Calculated properties

surface reaction HF* + O* → OH* + F* on the W(110) surface; rev-vdW-DF2 (remark: this method missed its lab check); activation energy relative to the separately adsorbed reactants 0.01 eV
*MoO(OH)Br$_{2}$ + *H → *MoOBr$_{2}$ + *H$_{2}$O over Mo/N-terminated β-phase Mo$_{2}$N(001); rev-vdW-DF2 (remark: this method missed its lab check; the saddle is only one stage's, and another may be higher; DFT didn't follow the whole path); activation energy relative to the separately adsorbed reactants 1.98 eV